Calculated properties

CH2CH* + O* -> CH2C* + OH* on Mo (111) / rev-vdW-DF2 (remark: this method missed its lab check) / activation barrier from the separately adsorbed reactants: 0.85 eV
the reaction CCHCHC(CH)CHC* + O* → CCHCHC(C)CHC* + OH* on Rh(111) / rev-vdW-DF2 (remark: this method missed its lab check) / activation barrier from the separately adsorbed reactants: 1.45 eV
Ir(CH2CHCH2)* + O* -> Ir(CH2CHCH)* + OH* on Ir (211) / optB88-vdW//rev-vdW-DF2 (remark: the same calculation in rev-vdW-DF2 missed its lab check) / activation barrier from the separately adsorbed reactants: 1.48 eV
NH3* + O* -> NH2* + OH* on Ru (10-15) / r²SCAN+rVV10//rev-vdW-DF2 (remark: the same calculation in rev-vdW-DF2 missed its lab check) / activation barrier from the separately adsorbed reactants: 1.07 eV
the reaction AlH3F* + TiF3* → TiHF3* + AlH2F* on Al-terminated γ-TiAl(110) / optB88-vdW//rev-vdW-DF2 (remark: the same calculation in rev-vdW-DF2 missed its lab check; a bond is so stretched that an adsorbate may be little more than its pieces; the barrier may be far too high, as the path may not begin at the reactant's lowest pose; the path may not begin at the reactant's pose) / activation barrier from the separately adsorbed reactants: 0.70 eV
reaction Ni(tmeda)(C2H5)Cl* + H* → Ni(tmeda)Cl* + C2H6* on Al/Ni-terminated NiAl(110), tmeda: tetramethylethylenediamine / r²SCAN+rVV10//rev-vdW-DF2 (remark: the same calculation in rev-vdW-DF2 missed its lab check; further bonds break past the saddle) / activation barrier from the separately adsorbed reactants: 0.74 eV
CH3C(CH3)NC(CH3)NC(CH2)CH2* + O* -> CH3C(CH2)NC(CH3)NC(CH2)CH2* + OH* on Cu (111) / optB88-vdW//rev-vdW-DF2 (remark: the same calculation in rev-vdW-DF2 missed its lab check) / activation barrier from the separately adsorbed reactants: 0.24 eV
the reaction Si2H6* + Br* → SiH3SiH2* + HBr* on Si-terminated tetragonal MoSi2(112) / rev-vdW-DF2 (remark: this method missed its lab check; a lower path, on which other bonds change too, may exist) / activation barrier from the separately adsorbed reactants: 1.24 eV
AlH(CH3)2Cl* + Rh(CO)2* → Rh(CH3)(CO)2* + AlH(CH3)Cl* step on the (110) surface of RhAl with mixed Al/Rh termination / rev-vdW-DF2 (remark: this method missed its lab check; a bond is so stretched that an adsorbate may be little more than its pieces; the barrier may be far too high, as the path may not begin at the reactant's lowest pose) / activation barrier from the separately adsorbed reactants: 1.20 eV